Computed values

Compound	System	Theory	Remark	Shortest bond from adsorbate O to surface Hf [angstrom]	Largest-magnitude change in O-H bond length on adsorption (signed) [angstrom]
OH/amorphous HfO<sub>2</sub> adsorption system with a bare substrate	molecular adsorbate, areal density 0.84 nm⁻²	r2SCAN+rVV10	one small patch, and a learned potential made the glass	1.92	-0.012